Computed values

Q: What does GGA-PBEsol give for a (100)-oriented slab of YbCu₂Si₂ (thickness ~8 Å, Pt replacing the outermost Cu atoms) (remark: doubtful)?
A: The near-Fermi-level density of states (DOS, window half-width ≈ 0.2 eV) is 1.437 states/eV per atom.

Q: What does HSE give for RbYTlInI₆ in #146?
A: The energy of mixing ΔE_mix (reference states: RbYIn₂I₆ and RbYTl₂I₆, both in space group R3) is -0.165 meV atom⁻¹.